Calculations on HfAuIn in Cmcm, orthorhombic with DFT-LDA (remark: doubtful: it includes the strain energy of another functional's geometry) yield a formation energy per atom of -0.35 eV/atom. With SevenNet-0 (machine-learned potential), we obtain for L12 Ni3Co in Pm-3m a formation energy per atom of 0.04 eV/atom. With r2SCAN meta-GGA, we obtain for Tl2KGaF6 in Fm-3m, cubic a formation energy per atom of -2.61 eV/atom. With SevenNet-l3i5 (machine-learned potential), we obtain for ZnHfPtPd in F-43m, cubic a formation energy per atom of -0.83 eV/atom. Calculations on PtGeS2Se in C2/m, monoclinic with DFT-LDA (remark: doubtful: it includes the strain energy of another functional's geometry) yield a formation energy per atom of -0.38 eV/atom. Calculations on SrGaAlS4 in P4/nbm, tetragonal with optB88-vdW yield a formation energy per atom of -1.57 eV/atom. With mBEEF, we obtain for Zr3Al3Si2C4 in P-3m1 a formation energy per atom of -0.30 eV/atom. Calculations on In2S2Se in Cc, monoclinic with r²SCAN+SOC yield a formation energy per atom of -0.72 eV/atom. Calculations on CaAg4P2 in Cmmm, orthorhombic with HSE06 hybrid DFT yield a formation energy per atom of -0.33 eV/atom. With r²SCAN+rVV10, we obtain for WCo2Ni in P4/mmm, tetragonal a formation energy per atom of 0.11 eV/atom. Calculations on K2SiAs2 in Ibam, orthorhombic with rev-vdW-DF2 yield a formation energy per atom of -0.45 eV/atom. With HSE06 hybrid DFT, we obtain for BaSnS3 in C2/m, monoclinic a formation energy per atom of -1.20 eV/atom. Calculations on SrRhCoP2 in I-4m2, tetragonal with HSE06 hybrid DFT yield a formation energy per atom of -0.84 eV/atom. With PET-MAD-S 1.6 (machine-learned potential), we obtain for Ta5MoSi2 in P-4m2, tetragonal a formation energy per atom of -0.33 eV/atom. Calculations on TaPtGe in P2_1/m, monoclinic with r2SCAN meta-GGA yield a formation energy per atom of -0.38 eV/atom. With r2SCAN meta-GGA, we obtain for CoRu3Pd4Si4 in I-42m, tetragonal a formation energy per atom of -0.36 eV/atom. With RPA@r²SCAN, we obtain for AuAg2In in I4/mmm a formation energy per atom of -0.12 eV/atom. Calculations on ScWF6 in Fm-3m, cubic with DFT (PBEsol) yield a formation energy per atom of -2.79 eV/atom. Calculations on BaPd2Al in P6_3/mmc, hexagonal with SevenNet-l3i5 (machine-learned potential) yield a formation energy per atom of -0.71 eV/atom. With DFT-LDA, we obtain for TiNiGe in P-62m, hexagonal (remark: doubtful: it includes the strain energy of another functional's geometry) a formation energy per atom of -0.72 eV/atom. With r²SCAN+D3(BJ), we obtain for SiGe3N4O2 in P1 (remark: doubtful: it includes the strain energy of another functional's geometry) a formation energy per atom of -0.98 eV/atom. With DFT (PBEsol), we obtain for LaIr2Ga2 in I4/mmm, tetragonal a formation energy per atom of -0.70 eV/atom. With PET-OMat-S (machine-learned potential), we obtain for WNb in Fd-3m, cubic a formation energy per atom of -0.04 eV/atom. Calculations on ordered Mg0.75Hg0.25S0.5Se0.5 in Pmm2, orthorhombic with HSE06 hybrid DFT yield a formation energy per atom of -1.18 eV/atom.